crystal & space group & system & theory & remark & calculated band-gap energy [eV] & lab value \\
\hline
CaLa4Au5 & P4/mmm & - & LDA & - & 0.00 & - \\
AlAuSc & #190 & - & r²SCAN & - & 0.00 & - \\
Sc4PtAu2Zn & R-3m & - & HSE & - & 0.00 & - \\
Rh$_3$IrP$_8$ & #1 & - & LC-ωPBE & - & 5.42 & - \\
silicon monoselenide & #36 & nanosheet, 3 layers & HSE06+D3 & doubtful & 0.74 & - \\
ZnAg$_5$As & #123 & - & HSE12s & - & 0.00 & - \\
IrIn2 & - & (110) film, about 9 Å thick, with Mg for the outermost In & HSE & - & 0.00 & - \\
GaZnSc$_2$ & - & (110) surface slab, about 9 Å thick, with Al for the outermost Ga & HSE & - & 0.00 & - \\
In$_2$Zn$_2$MgO$_6$ & #8 & - & GGA-PBEsol & - & 0.53 & - \\
CuAgLa$_2$ & - & (110) surface slab, about 8 Å thick, with Au for the outermost Ag & HSE & - & 0.00 & - \\
AlPt$_2$MgCa & - & (100) surface slab, about 10 Å thick, with Ga for the outermost Al & HSE & - & 0.00 & - \\
Sn$_2$Nb (001) & #139 & 4.6 Å film & HSE & - & 0.00 & bulk Sn2Nb (Fddd): band gap = 0 eV (a metal, no gap) \\
Ga4S4TeSe & Imm2 & - & CAM-B3LYP & - & 5.90 & - \\
TlCaSbCl$_6$ (11$\bar{2}$0) & #149 & 10.5 Å film & HSEsol & - & 3.93 & - \\
AgCoY$_4$ (100) & #15 & 12.2 Å film & BEEF-vdW & - & 0.00 & - \\
Pt$_3$CoSe$_8$ & #166 & nanosheet, 1 layer & GGA-PBEsol & - & 0.00 & - \\